First-principles data

Sr8Ca7CuO16 (Fmmm) / r²SCAN0 / density 4.41 g/cm³ / energy above competing phases 107 meV/atom
MgBeSiC2 (P3m1), interstitial H atom (H(i)) / r²SCAN, against HSE06's band edges / defect's donor level, below the conduction-band bottom 0.57 eV / defect's acceptor level, above the valence-band top 1.62 eV / defect's deepest level, from the nearer band edge 0.57 eV / formation energy of interstitial H⁺ at the valence-band top 0.83 eV